DFT results

Pb2SnFe2V (Amm2) by GAM -> electronic density of states near the Fermi level (within about 0.4 eV) 0.835 states/eV per atom, spin polarization around the Fermi energy -10.83 %, largest local spin magnetic moment μ_spin 2.674 Bohr magnetons
Sn6Te4Se (C2) by MS0 (remark: doubtful: it includes the strain energy of another functional's geometry) -> mixing enthalpy with respect to C2/m Sn6Se5 and C2/m Sn6Te5 -1.737 meV atom⁻¹